First-principles data

formula; space group; case; theory; remark; result
1T-PtSe2; -; -; optB88-vdW; doubtful; Fermi-surface average of v_F 4.000 10⁵ m/s
AlTa; P4/mmm; in the unit cell of VAl; WC; doubtful; Fermi-surface average of v_F 5.773 10⁵ m/s
A7 Sb; -; at a pressure of 4.5 GPa; revTPSS; -; Fermi-surface average of v_F 7.049 10⁵ m/s
NbN; Fm-3m; -; r2SCAN meta-GGA; doubtful; Fermi-surface average of v_F 8.614 10⁵ m/s
NiCoGeSi; Pmm2; -; DFT (PBEsol); -; Fermi-surface average of v_F 3.217 10⁵ m/s
hcp Zn; P63/mmc; at a pressure of 10 GPa; DFT (PBEsol); doubtful; Fermi-surface average of v_F 14.20 10⁵ m/s
Zn2FeSi; Fm-3m; at 12 GPa; DFT (PBE); doubtful; Fermi-surface average of v_F 3.104 10⁵ m/s
BiSnCu2; P-6m2; -; r2SCAN meta-GGA; doubtful; Fermi-surface average of v_F 8.858 10⁵ m/s
ordered CeTe0.5S0.5; P4/mmm; +1% biaxial strain in (100), no Poisson relaxation; DFT (PBEsol); -; "Fermi-surface average of v_F 0.965 10⁵ m/s; largest atomic spin magnetic moment 0.736 μ_B; elastic strain energy 2.793 meV per atom; average in-plane stress (tensile positive) 1.561 GPa"
ZnNb3; Pmm2; -; DFT (PBE); doubtful; Fermi-surface average of v_F 3.023 10⁵ m/s
ordered Zr0.5Hf0.5N; P-6m2; -; TPSS; doubtful; Fermi-surface average of v_F 4.741 10⁵ m/s
simple cubic Bi; Pm-3m; -; AM05+SOC; doubtful; Fermi-surface average of v_F 13.28 10⁵ m/s
CoNiO2; R-3m; -; DFT-LDA; -; Fermi-surface average of v_F 2.027 10⁵ m/s
Hf2SiO; R-3m; -; WC; -; Fermi-surface average of v_F 3.680 10⁵ m/s
L12 TiPt3; Pm-3m; -; DFT (PBE); -; Fermi-surface average of v_F 2.714 10⁵ m/s
PaN; P63/mmc; -; r2SCAN meta-GGA; doubtful; Fermi-surface average of v_F 2.948 10⁵ m/s
PbGeCTe; R3m; -; rVV10; -; Fermi-surface average of v_F 3.256 10⁵ m/s
hcp Pd; P63/mmc; +2% biaxial strain in the (10-10) plane, other dimensions held; DFT (PBE); doubtful; Fermi-surface average of v_F 2.317 10⁵ m/s
hexagonal close-packed Zr; -; at a pressure of 2 GPa; DFT-LDA; doubtful; Fermi-surface average of v_F 3.580 10⁵ m/s
ordered Sn0.5Ge0.5; C2/m; (010)-plane biaxial strain: +1.5%; rSCAN; doubtful; Fermi-surface average of v_F 9.170 10⁵ m/s
Al2CuCo; P-6m2; -; DFT (PBE); doubtful; Fermi-surface average of v_F 4.214 10⁵ m/s
Sn2Na; I4/mmm; -; WC; doubtful; Fermi-surface average of v_F 8.476 10⁵ m/s
Zn2AgCo; P4/mmm; (001)-plane biaxial strain: -1%; DFT (PBE); -; Fermi-surface average of v_F 4.489 10⁵ m/s
Ni3In; I4/mmm; -; DFT (PBE); -; Fermi-surface average of v_F 2.372 10⁵ m/s
In2NAs; R3m; (0001)-plane biaxial strain: -3%; r2SCAN meta-GGA; doubtful; Fermi-surface average of v_F 4.261 10⁵ m/s
TiS2; P-3m1; uniaxial [11-20] strain of +2.25%, laterally clamped; DFT-LDA; -; "Fermi-surface average of v_F 3.292 10⁵ m/s; elastic strain energy 4.389 meV per atom; axial stress under uniaxial loading (tensile positive) 3.550 GPa"
YbSi; Cmcm; (100)-plane biaxial strain: +3%; r2SCAN meta-GGA; doubtful; Fermi-surface average of v_F 4.506 10⁵ m/s
ordered TiSi0.5Ge0.5; C2/m; +2% biaxial strain in (001), no Poisson relaxation; revPBE; doubtful; Fermi-surface average of v_F 3.610 10⁵ m/s
L12 Ni3Ge; Pm-3m; -; RPBE; -; Fermi-surface average of v_F 1.562 10⁵ m/s
TaVSi2; Cmmm; -; DFT (PBE); -; Fermi-surface average of v_F 5.118 10⁵ m/s
BiAg2Au; P-6m2; -; DFT (PBEsol); doubtful; Fermi-surface average of v_F 9.516 10⁵ m/s
Al2CuAg; P4mm; in the unit cell of AgCuIn2; rev-vdW-DF2; doubtful; Fermi-surface average of v_F 9.214 10⁵ m/s